* PdAu6In2 in C2/m, (001) surface, 8.0 Å film: DFT-LDA computed VBM–CBM gap 0.00 eV
* AgTeSe<sub>4</sub>(110) in P2/c, 11.9 Å film: r²SCAN work function Φ 5.02 eV
* Ir<sub>2</sub>Rh(001) in I4<sub>1</sub>/amd, 11.4 Å film: optB86b-vdW (remark: doubtful: it includes the strain energy of another functional's geometry) specific surface energy 3.09 J/m^2
* Ag<sub>2</sub>MoBr<sub>6</sub> in R-3, freestanding sheet, 1 layer: rVV10 computed VBM–CBM gap 0.00 eV
* NbFeNiGa in I-4m2, platinum dopant on an iron site, 1 in 8: GGA-PBEsol substitution energy E<sub>sub</sub> -0.53 eV
* Y5ScAl4 in P4/mmm, (110) surface, 7.5 Å film: HSE density of electronic states g(E) within roughly 0.2 eV on either side of the Fermi level 0.827 states/eV per atom
* TiNbCo<sub>2</sub>Cu in Pmc2<sub>1</sub>: HSEsol (remark: doubtful: the cell and its end members may not have kept one structure) energy of mixing ΔE<sub>mix</sub> (reference states: Ti<sub>2</sub>Co<sub>2</sub>Cu and Nb<sub>2</sub>Co<sub>2</sub>Cu, both in space group P4/mbm) 8.639 meV atom⁻¹
* YCoGa in P-62m: GGA-PBEsol (remark: without LO-TO splitting) ω<sub>max</sub>(Γ) 204 1/cm
* CdHg<sub>2</sub>ZnTe<sub>4</sub> in P-42m, neutral mercury antisite on the cadmium site, 32-atom cell, from the pure elements: r2SCAN+D3(BJ)-ATM formation energy E<sub>f</sub> 0.71 eV
* TaRh<sub>2</sub>Ni in I4/mmm: GGA-PBEsol density of electronic states g(E) within roughly 0.2 eV on either side of the Fermi level 1.019 states/eV per atom, average electron speed at the Fermi level 3.122 10⁵ m/s
* SiC<sub>2</sub>N<sub>4</sub> in Pn-3m: DD-PBE0 (remark: doubtful: the step to a band edge, which was taken from another method's bands, may not hold here) computed widest gap in the density of states around E<sub>F</sub> 7.373 eV, computed HOMO-LUMO gap 7.373 eV
* MgZn<sub>3</sub>O<sub>4</sub>(010) in P2<sub>1</sub>/m, 6.0 Å film: rigid-ion Morse (force field) (remark: doubtful: the cell isn't fully relaxed) specific surface energy 1.94 J/m^2